First-principles data

Compound  Space group  System  Functional  Remark  Result  measured
monoclinic Sr₄BiO₇  P2₁, No. 4  -  r²SCAN  -  atomic volume 16 Å3/atom  -
tetragonal ordered FeGa₀.₂Al₀.₈  P4/mmm, No. 123  -  r²SCAN  -  plasma frequency anisotropy ωp,mid/ωp,max along the principal axes 1; integrated solar absorptance A_sol of an optically flat surface 45 %; light transmittance τv of a layer of thickness 10 nm under daylight illumination 21.4 %; plasmonic figure of merit −ε′/ε″ at 555 nm 0.00; reflectance at 555 nm 53 %; ΔR between polarizations at 555 nm 9 points  -
cubic Ba₃WO₆ (tribarium tungstate)  Fm3̄m, No. 225  gap: HSE06, wavelength: 450, height: 90  r2SCAN with the gap of HSE06, with independent particles  -  largest principal refractive index at 450 nm 2.13  -
cubic Zr₃GeO₈  P4̄3m, No. 215  -  Boltzmann equation in r2SCAN  -  relative coherence contribution to the lattice thermal conductivity at 300 K (BTE, r2SCAN) 5.49 %; max-to-min anisotropy ratio of the phonon thermal conductivity at 300 K from r²SCAN BTE calculations 1.00; κ_lat along the lowest-conductivity axis (T = 300 K, r²SCAN) 7.63 W/m-K; mean relative phonon linewidth at 300 K (BTE, r2SCAN) 1.66 %; orientation-averaged phonon thermal conductivity at 300 K from r²SCAN Boltzmann transport calculations 7.63 W/m-K  -
PaIn  P4/mmm  -  LDA  -  atomic volume 23 Å3/atom  -
(311̄) monoclinic Fe₈Al₂Si surface  C2/m, No. 12  -  r²SCAN  -  work function φ 4.3 eV  -
orthorhombic SnWO₄ (stannous tungstate)  Pnna, No. 52  gap: own, wavelength: 589, thickness: 500  r2SCAN with independent particles and r2SCANh's gap, where absorption reaches 1 per μm  by direct transitions alone, 0.12 eV above the indirect gap  photon energy at which the absorption coefficient reaches 1 μm⁻¹ 2.30 eV  -
rhombohedral CuSbS₃  R3̄, No. 148  -  r²SCAN  -  e-ph coupling parameter for 0.05 doped holes per atom using the r²SCAN functional 0.186; logarithmic average phonon frequency ω_log at 0.05 holes per atom in r2SCAN 15.3 meV; r2SCAN superconducting transition temperature from anisotropic theory with 0.05 holes per atom 0.0 K; superconducting Tc at 0.05 holes/atom (r2SCAN) 0.0 K  -
rhombohedral LiSnP  R3̄m, No. 166  -  vdW-DF-cx  -  computed E_gap 0.0 eV  -
orthorhombic MgAg₃Sn  Cmcm, No. 63  -  Meep, on r2SCAN+rVV10  -  extinction ratio of the wire grid at 193 nm 6.3 dB; wire-grid polarizer transmittance at 193 nm 20 %  -
Sc3AlN  Pm-3m  -  r²SCAN  -  modulus of elasticity in shear 94 GPa; Young modulus 222 GPa  Young's modulus = 249 GPa (cubic)
orthorhombic Sr₂SnBi₂  Cmc2₁, No. 36  -  r2SCAN+rVV10  -  atomic volume 36 Å3/atom  -
tetragonal CaAg₄Al₈  I4/mmm, No. 139  -  r2SCAN, from the Fermi surface  -  average plasma frequency 4.60 eV  -
Ca4Al2Si2O11  C2  -  Boltzmann equation in the hybrid HSE06  -  relative coherence contribution to the lattice thermal conductivity at 300 K (BTE, HSE06) 27.01 %; max/min LTC anisotropy at 300 K (DFT-HSE06 + BTE) 1.23; lattice thermal conductivity along the least conductive direction at 300 K (BTE, HSE06) 3.04 W/m-K; average frequency-normalised phonon broadening at 300 K at the HSE06 level 3.0 %; direction-averaged lattice thermal conductivity κ_lat at 300 K from the HSE06 phonon BTE 3.35 W/m-K  -
triclinic CrV(P₂O₇)₂  P1, No. 1  -  r2SCAN+U  -  modulus of elasticity in shear 46 GPa; Young modulus 113 GPa  -
K2NaAs  P63/mmc  -  PBEsol, with HSE06's band energies  -  acoustic-mode share of the resistance to electron transport, to the nearest 5 percent 0.00 %; electron momentum relaxation time 50 fs; electron mobility μe along the most favorable axis, from full electron–phonon matrix elements 620 cm² V⁻¹ s⁻¹; absolute value of the Seebeck coefficient S at n = 10¹⁸ cm⁻³ (n-type, same model) 260 μV/K; DOS effective mass m*d of electrons with HSE06 band energies 0.15 m₀; ab-plane electron mobility μe for tetragonal, trigonal or hexagonal symmetry 620 cm² V⁻¹ s⁻¹  -